Computed values

- trigonal Bi2Ge2Se5 [P-3m1, #164]: HSE06 with spin-orbit coupling difference between the direct and fundamental band gaps (HSE06+SOC) 0.00 eV, Eg(HSE06) − Eg(HSE06+SOC) 0.40 eV
- cubic Li2AgSb [F-43m, #216]: HSE06 with spin-orbit coupling difference between the direct and fundamental band gaps (HSE06+SOC) 0.07 eV, Eg(HSE06) − Eg(HSE06+SOC) 0.19 eV
- Rb2Ac2SeS3 [Pm]: HSE06 with spin-orbit coupling difference between the direct and fundamental band gaps (HSE06+SOC) 0.03 eV, Eg(HSE06) − Eg(HSE06+SOC) 0.11 eV
- CsAgCu2Te2 [P-1]: HSE06 with spin-orbit coupling difference between the direct and fundamental band gaps (HSE06+SOC) 0.00 eV, Eg(HSE06) − Eg(HSE06+SOC) 0.12 eV
- α-zirconium nitride iodide: HSE06 with spin-orbit coupling difference between the direct and fundamental band gaps (HSE06+SOC) 0.00 eV, Eg(HSE06) − Eg(HSE06+SOC) 0.17 eV
- orthorhombic CsAuS [Cmcm, #63]: HSE06 with spin-orbit coupling difference between the direct and fundamental band gaps (HSE06+SOC) 0.24 eV, Eg(HSE06) − Eg(HSE06+SOC) 0.14 eV
- cubic platinum diarsenide (PtAs2) [Pa-3, #205]: HSE06 with spin-orbit coupling difference between the direct and fundamental band gaps (HSE06+SOC) 0.74 eV, Eg(HSE06) − Eg(HSE06+SOC) -0.02 eV
- cubic CsK3F4 [I-43m, #217]: HSE06 with spin-orbit coupling difference between the direct and fundamental band gaps (HSE06+SOC) 0.01 eV, Eg(HSE06) − Eg(HSE06+SOC) 0.03 eV
- IrSbP [P21/c]: HSE06 with spin-orbit coupling difference between the direct and fundamental band gaps (HSE06+SOC) 0.02 eV, Eg(HSE06) − Eg(HSE06+SOC) 0.07 eV
- AgAuBr4 [P21/c]: HSE06 with spin-orbit coupling difference between the direct and fundamental band gaps (HSE06+SOC) 0.17 eV, Eg(HSE06) − Eg(HSE06+SOC) -0.02 eV
- monoclinic CsAlTeS [Cc, #9]: HSE06 with spin-orbit coupling difference between the direct and fundamental band gaps (HSE06+SOC) 0.17 eV, Eg(HSE06) − Eg(HSE06+SOC) 0.08 eV
- tetragonal PbAl2Te4 [I422, #97]: HSE06 with spin-orbit coupling difference between the direct and fundamental band gaps (HSE06+SOC) 0.09 eV, Eg(HSE06) − Eg(HSE06+SOC) 0.82 eV